Computed values

SrMg2Ni2 (I4/mmm) / DFT (r2SCAN) / optical dielectric constant (real part, 633 nm) -7.4 / imaginary dielectric function ε_2(633 nm) 21
CaPd (Pnma) / DFT (r2SCAN) / optical dielectric constant (real part, 633 nm) -5.1 / imaginary dielectric function ε_2(633 nm) 11
La2YPd9 (P4/mmm) / DFT (r2SCAN) / optical dielectric constant (real part, 633 nm) 21 / imaginary dielectric function ε_2(633 nm) 19
HfZr9Zn2 (P4/mmm) / DFT (r2SCAN) / optical dielectric constant (real part, 633 nm) -6.4 / imaginary dielectric function ε_2(633 nm) 20
Sr2Pt2Ga (C2/c) / DFT (r2SCAN) / optical dielectric constant (real part, 633 nm) -1.2 / imaginary dielectric function ε_2(633 nm) 14
Pt3Ag (Cmmm) / DFT (r2SCAN) / optical dielectric constant (real part, 633 nm) -17 / imaginary dielectric function ε_2(633 nm) 17
Cu3GaS4 (I-42m) / DFT (r2SCAN) / optical dielectric constant (real part, 633 nm) 0.10 / imaginary dielectric function ε_2(633 nm) 0.66
Cu8Ge2Si (Immm) / DFT (r2SCAN) / optical dielectric constant (real part, 633 nm) -4.5 / imaginary dielectric function ε_2(633 nm) 8.1
SrAgSn (Imm2) / DFT (r2SCAN) / optical dielectric constant (real part, 633 nm) 9.3 / imaginary dielectric function ε_2(633 nm) 23
PdRhTe (P2_1/m) / DFT (r2SCAN) / optical dielectric constant (real part, 633 nm) -0.48 / imaginary dielectric function ε_2(633 nm) 20
NbNi4Al5 (P4/mmm) / DFT (r2SCAN) / optical dielectric constant (real part, 633 nm) -3.5 / imaginary dielectric function ε_2(633 nm) 16
Mg3AuZn2 (Cmmm) / DFT (r2SCAN) / optical dielectric constant (real part, 633 nm) -33 / imaginary dielectric function ε_2(633 nm) 12
Cu5Au4Zn (C2/m) / DFT (r2SCAN) / optical dielectric constant (real part, 633 nm) -11 / imaginary dielectric function ε_2(633 nm) 6.0
MgCoSi (P4/nmm) / DFT (r2SCAN) / optical dielectric constant (real part, 633 nm) -3.0 / imaginary dielectric function ε_2(633 nm) 16
BaCaLa2Ir (P4/mmm) / DFT (r2SCAN) / optical dielectric constant (real part, 633 nm) -0.96 / imaginary dielectric function ε_2(633 nm) 16
Sb3Te2S2 (C2/m) / r2SCAN+rVV10 / optical dielectric constant (real part, 633 nm) 1.5 / imaginary dielectric function ε_2(633 nm) 21
Pd4CuAs2 (P4/mmm) / DFT (r2SCAN) / optical dielectric constant (real part, 633 nm) -4.6 / imaginary dielectric function ε_2(633 nm) 15
MoNi2Rh (Pmmn) / DFT (r2SCAN) / optical dielectric constant (real part, 633 nm) -0.71 / imaginary dielectric function ε_2(633 nm) 51
Sc3Ir (Pnma) / DFT (r2SCAN) / optical dielectric constant (real part, 633 nm) 0.82 / imaginary dielectric function ε_2(633 nm) 19
BaPdAl3 (Cmcm) / DFT (r2SCAN) / optical dielectric constant (real part, 633 nm) -4.8 / imaginary dielectric function ε_2(633 nm) 14
Rh3Te4 (C2/m) / DFT (r2SCAN) / optical dielectric constant (real part, 633 nm) -2.0 / imaginary dielectric function ε_2(633 nm) 18
Pd3AuBi6Sb2 (R-3) / r2SCAN+rVV10 / optical dielectric constant (real part, 633 nm) -8.1 / imaginary dielectric function ε_2(633 nm) 31
ScNi4Al (F-43m) / DFT (r2SCAN) / optical dielectric constant (real part, 633 nm) -5.4 / imaginary dielectric function ε_2(633 nm) 14
NdRu2Si2 (I4/mmm) / DFT (r2SCAN) / optical dielectric constant (real part, 633 nm) 4.9 / imaginary dielectric function ε_2(633 nm) 17
Mg4Pt2AgAu (R-3m) / DFT (r2SCAN) / optical dielectric constant (real part, 633 nm) -14 / imaginary dielectric function ε_2(633 nm) 14
ScRh2Ge (I4/mmm) / DFT (r2SCAN) / optical dielectric constant (real part, 633 nm) 8.6 / imaginary dielectric function ε_2(633 nm) 16
YRuPtGe2 (I-4m2) / DFT (r2SCAN) / optical dielectric constant (real part, 633 nm) -0.53 / imaginary dielectric function ε_2(633 nm) 21
Zr5CuGe3 (P6_3/mcm) / DFT (r2SCAN) / optical dielectric constant (real part, 633 nm) 4.5 / imaginary dielectric function ε_2(633 nm) 17
Ca2Zn6Sn (P-3m1) / DFT (r2SCAN) / optical dielectric constant (real part, 633 nm) -19 / imaginary dielectric function ε_2(633 nm) 21
Y2CuZn16 (R3m) / DFT (r2SCAN) / optical dielectric constant (real part, 633 nm) 0.52 / imaginary dielectric function ε_2(633 nm) 22
Sn3SbTe4 (I4/mmm) / r2SCAN+rVV10 / optical dielectric constant (real part, 633 nm) -29 / imaginary dielectric function ε_2(633 nm) 34
Ba2Pd4ZnSb3 (P-4m2) / DFT (r2SCAN) / optical dielectric constant (real part, 633 nm) -6.3 / imaginary dielectric function ε_2(633 nm) 11